{"compound": "ZrAu3", "space_group": "Pmmn", "system": "(001) surface", "method": "r²SCAN+rVV10", "work function [eV]": 4.64}
{"compound": "BeB2O4", "space_group": "Cc", "method": "r2SCAN meta-GGA", "magnetization M [μB/atom]": 0.00}
{"compound": "In4SbTe3", "space_group": "Pm-3m", "method": "r²SCAN+rVV10", "formation energy from the elements [eV/atom]": -0.33}
{"compound": "Ag3Ge2Si3P6", "space_group": "I-43m", "method": "r2SCAN meta-GGA", "bulk elastic modulus [GPa]": 80}
{"compound": "Ag2MgGeS4", "space_group": "Pc", "method": "r2SCAN meta-GGA", "bulk elastic modulus [GPa]": 59}
{"compound": "BaIn2Se2 (0001)", "space_group": "R-3m", "method": "r²SCAN+rVV10", "surface formation energy [J m-2]": 0.35}
{"compound": "GaAs (gallium arsenide)", "method": "r²SCAN+rVV10", "rigidity modulus [GPa]": 48, "Young's modulus E [GPa]": 118, "experiment": "shear modulus = 46.6 GPa, Young's modulus = 119 GPa (single crystal)"}
{"compound": "Bi2Hg4TaF12", "space_group": "P1", "system": "wavelength: 633, thickness: 10", "method": "r²SCAN+rVV10", "redness (a*)": -3, "CIELAB yellow-blue coordinate b*": 13, "chroma C*": 14, "solar absorptance of a flat surface [%]": 56, "visible light transmittance of a film 10 nm thick [%]": 74, "hyperbolic bandwidth [eV]": 1.94}
{"compound": "InGeP", "space_group": "Pmn21", "method": "r²SCAN+rVV10", "mean atomic volume [Å^3/atom]": 24.5}
{"compound": "VWO4", "space_group": "P-1", "system": "gap: HSE06, wavelength: 633, thickness: 200", "method": "r²SCAN+U with independent particles and HSE06's gap, at long wavelengths", "n(0) (IPA)": 2.60, "Δn(ω→0) in the IPA": 0.226}
{"compound": "Cs2Ag2Cu2TaVTe8", "space_group": "P1", "method": "r²SCAN+rVV10", "κ_ph,a (300 K, r2SCAN BTE) [W m⁻¹ K⁻¹]": 0.27, "component of the lattice thermal conductivity tensor along b at 300 K (DFT-r2SCAN, BTE) [W m⁻¹ K⁻¹]": 0.47, "lattice thermal conductivity along the c axis at 300 K (BTE, r2SCAN) [W m⁻¹ K⁻¹]": 0.43, "thermal-conductivity-weighted median phonon mean free path at 300 K from r2SCAN BTE calculations [nm]": 11.5, "lattice contribution to the thermal conductivity at 300 K (directional average, single isotope per element, r2SCAN + BTE) [W m⁻¹ K⁻¹]": 0.38, "relative weight of four-phonon processes in the scattering of heat-conducting phonons at 300 K (r2SCAN Boltzmann transport) [%]": 17.0}
{"compound": "Pb3Bi2Te6", "space_group": "Fddd", "system": "(103) surface", "method": "r²SCAN+rVV10", "surface formation energy [J m-2]": 0.32}